Within r²SCAN+D3(BJ), MgZnAsI (space group No. 166) is found to have a lowest ω_opt(Γ) (< 0 if imaginary) of 31.26 cm^-1.
ordered ZnSe0.75Te0.25 (space group No. 25) (under +3.6% shear between [100] and [001]) was studied in rVV10, where its lowest ω_opt(Γ) (< 0 if imaginary) equals 43.61 cm^-1.
Pt2AuAg3 intermetallic (space group No. 123) (under 3 GPa) was studied in PBEsol, where its lowest ω_opt(Γ) (< 0 if imaginary) equals 50.40 cm^-1.
In2Ga2PAs3 (space group P3m1) was studied in PET-OMAD-S (machine-learned potential), where its lowest ω_opt(Γ) (< 0 if imaginary) equals 35.95 cm^-1.
ordered IrIn0.5Ga0.5 (space group No. 123) was studied in MACE-MPA-0 (machine-learned potential), where its lowest ω_opt(Γ) (< 0 if imaginary) equals 57.26 cm^-1.
ordered Si0.5Ge0.5 (space group No. 38) (lattice parameters set to SiSn values) was studied in LDA, where its lowest ω_opt(Γ) (< 0 if imaginary) equals 83.30 cm^-1.
Ga4PAs2Sb (space group I-4) (-1% uniaxial strain along [110]) was studied in HSE06, where its lowest ω_opt(Γ) (< 0 if imaginary) equals 78.86 cm^-1.
nickel aluminum germanide (NiAlGe) (space group No. 216) (under 12 GPa) was studied in r²SCAN, where its lowest ω_opt(Γ) (< 0 if imaginary) equals 247.0 cm^-1.
Within PET-OMAD-S (machine-learned potential), MgZnSn intermetallic (space group No. 194) is found to have a lowest ω_opt(Γ) (< 0 if imaginary) of 65.19 cm^-1.
Within MACE-MPA-0 (machine-learned potential), Ta2WSiC4 (space group No. 156) is found to have a lowest ω_opt(Γ) (< 0 if imaginary) of 49.02 cm^-1.
Within PBEsol, ordered W0.5Mo0.5Pt (space group No. 139) is found to have a lowest ω_opt(Γ) (< 0 if imaginary) of 88.21 cm^-1, an ab-plane electron-phonon resistivity at 300 K of 28.02 μΩ cm, a phonon resistivity ρph parallel to c at T = 300 K of 21.74 μΩ cm, a λ of 0.515 and an electron MFP at 300 K of 4.972 nm.
Within PBEsol, SrCaNI (space group No. 186) is found to have a lowest ω_opt(Γ) (< 0 if imaginary) of 49.12 cm^-1, an average high-frequency dielectric constant of 5.808, a static refractive index n(0) averaged over directions of 2.410 and an optical anisotropy Δn (ne − no) of 0.006.
Within PET-OMat-S (machine-learned potential), L21 MnCo2Sb is found to have a lowest ω_opt(Γ) (< 0 if imaginary) of 189.4 cm^-1.
Within HSE06, barium magnesium lead silicide (BaMg4Pb2Si) (space group No. 123) is found to have a lowest ω_opt(Γ) (< 0 if imaginary) of 35.44 cm^-1.
Li5InO4 (space group C2/m) was studied in r²SCAN, where its lowest ω_opt(Γ) (< 0 if imaginary) equals 134.6 cm^-1, its average high-frequency dielectric constant equals 3.236 and its static refractive index n(0) averaged over directions equals 1.799.
Within HSE06, BaCuAgGeS3Se (space group No. 1) is found to have a lowest ω_opt(Γ) (< 0 if imaginary) of 39.02 cm^-1.